First-principles data

[DFT (r2SCAN)] Ti₄Ir₃Zn (Fmmm, no. 69): per-atom electron population of the occupied Ti(3d) states = 2.9, mean energy of the filled titanium 3d states measured from the Fermi level = -2.53 eV, per-atom electron population of the occupied Ir(5d) states = 8.0, mean energy of the filled iridium 5d states measured from the Fermi level = -3.71 eV, per-atom electron population of the occupied Zn(3d) states = 9.9, mean energy of the filled zinc 3d states measured from the Fermi level = -7.70 eV
[DFT (r2SCAN)] Sc₄RhAl₃ (P4/mmm, no. 123): per-atom electron population of the occupied Sc(3d) states = 1.9, mean energy of the filled scandium 3d states measured from the Fermi level = -2.04 eV, per-atom electron population of the occupied Rh(4d) states = 8.4, mean energy of the filled rhodium 4d states measured from the Fermi level = -2.86 eV, per-atom electron population of the occupied Al(3p) states = 2.4, mean energy of the filled aluminum 3p states measured from the Fermi level = -2.65 eV
[r2SCAN+rVV10] C₈H₂₃AgN₂O₅ (P1̄, no. 2): per-atom electron population of the occupied Ag(4d) states = 9.8, occupied Ag 4d band centre relative to the VBM = -1.94 eV, per-atom electron population of the occupied C(2p) states = 2.8, occupied C 2p band centre relative to the VBM = -5.41 eV, per-atom electron population of the occupied O(2p) states = 4.9, occupied O 2p band centre relative to the VBM = -4.29 eV
[DFT (r2SCAN)] La₆Rh₂IrPt (R3, no. 146): per-atom electron population of the occupied La(5d) states = 2.0, mean energy of the filled lanthanum 5d states measured from the Fermi level = -2.24 eV, per-atom electron population of the occupied La(4f) states = 0.2, mean energy of the filled lanthanum 4f states measured from the Fermi level = -2.28 eV, per-atom electron population of the occupied Rh(4d) states = 8.4, mean energy of the filled rhodium 4d states measured from the Fermi level = -2.60 eV
[r2SCAN+U] U₂CmO₆ (Cc, no. 9): per-atom electron population of the occupied U(6d) states = 1.4, occupied U 6d band centre relative to the VBM = -5.42 eV, per-atom electron population of the occupied U(5f) states = 2.6, occupied U 5f band centre relative to the VBM = -2.09 eV, occupation number n_6d per Cm atom = 1.1, center of gravity of occupied Cm 6d states relative to the valence band edge Ev = -4.72 eV
[r2SCAN+rVV10] K₂RuCl₆ (C2/m, no. 12): per-atom electron population of the occupied K(3p) states = 6.0, occupied K 3p band centre relative to the VBM = -12.59 eV, per-atom electron population of the occupied Ru(4d) states = 6.3, occupied Ru 4d band centre relative to the VBM = -3.49 eV, per-atom electron population of the occupied Cl(3p) states = 5.4, occupied Cl 3p band centre relative to the VBM = -2.78 eV
[r2SCAN+rVV10] Ba5CrN5 (C2/m): per-atom electron population of the occupied Ba(5p) states = 5.9, occupied Ba 5p band centre relative to the VBM = -13.22 eV, per-atom electron population of the occupied Cr(3d) states = 4.2, occupied Cr 3d band centre relative to the VBM = -4.16 eV, per-atom electron population of the occupied N(2p) states = 4.4, occupied N 2p band centre relative to the VBM = -2.59 eV
[DFT (r2SCAN)] SrNiGeSi₂ (I4mm, no. 107): per-atom electron population of the occupied Si(3p) states = 2.9, mean energy of the filled silicon 3p states measured from the Fermi level = -3.69 eV
[r2SCAN+rVV10] GaBi (Fm3̄m, no. 225): per-atom electron population of the occupied Ga(4s) states = 1.4, mean energy of the filled gallium 4s states measured from the Fermi level = -5.66 eV, per-atom electron population of the occupied Ga(4p) states = 1.9, per-atom electron population of the occupied Bi(6s) states = 1.7, mean energy of the filled bismuth 6s states measured from the Fermi level = -10.79 eV, per-atom electron population of the occupied Bi(6p) states = 3.0
[DFT (r2SCAN)] YCu2Al (R-3m): per-atom electron population of the occupied Y(4d) states = 2.2, mean energy of the filled yttrium 4d states measured from the Fermi level = -2.38 eV, per-atom electron population of the occupied Cu(3d) states = 9.7, mean energy of the filled copper 3d states measured from the Fermi level = -3.54 eV, per-atom electron population of the occupied Al(3p) states = 2.8, mean energy of the filled aluminum 3p states measured from the Fermi level = -2.77 eV
[DFT (r2SCAN)] Ac(OH)₂Br (P2₁/m, no. 11): per-atom electron population of the occupied H(1s) states = 0.3, occupied H 1s band centre relative to the VBM = -5.17 eV, per-atom electron population of the occupied Br(4p) states = 5.4, occupied Br 4p band centre relative to the VBM = -1.08 eV
[DFT (r2SCAN)] Ag₆AuSb (P1̄, no. 2): per-atom electron population of the occupied Sb(5p) states = 3.9, mean energy of the filled antimony 5p states measured from the Fermi level = -3.44 eV